DFT results

We ran HSE06 on O on C's site with added H near the interface of nitrided SiO2 on the polar faces of 4H-SiC (6.8 Å into the 4H-SiC from interface 1, the Si face, (0001), of 4H-SiC against nitrided SiO2) (remark: one site in one model; shallow levels aren't counted; the passivant doesn't stay bonded at the defect) and found that its thermodynamically stable charge state with E_F at the 4H-SiC valence band maximum is 3 e and its stable charge state at the CBM of 4H-SiC is -1 e.